compound & symmetry & method & remark & CBM effective mass [m0] \\
\hline
CsNaAsH & P3m1 & r2SCAN & - & 0.29 \\
calcium magnesium sulfide CaMgS2 & Cmcm & HSE06 & - & 0.53 \\
As1 Sb1 Sr3 & Pmmn & PBEsol & - & 0.42 \\
Cs4Ba3SrBi4 intermetallic & I-42m & PBEsol & - & 0.20 \\
sodium potassium silver oxide NaK2AgO2 & I4/mmm & PBEsol & - & 0.82 \\
Ba1 Ca2 O3 S3 Zn3 & R3 & WC & - & 0.24 \\
H2 I1 Li1 & Pmmn & r²SCAN+D3(BJ) & - & 0.75 \\
silver cadmium gallium oxide AgCd2GaO4 & Pmn2_1 & HSE06 & - & 0.22 \\
Cd3 Hg2 S1 Te4 & R3m & r2SCAN & doubtful: the gap is so narrow that the bands may be inverted & 0.03 \\
AlGaTe3 & P21/m & HSE06+D3(BJ) & - & 0.25 \\
Bi1 O6 Sb1 Sr2 & C2/m & r²SCAN+D4 & - & 0.44 \\
cesium potassium gold chloride CsK3AuCl3 & Pm-3m & PBEsol & - & 0.60 \\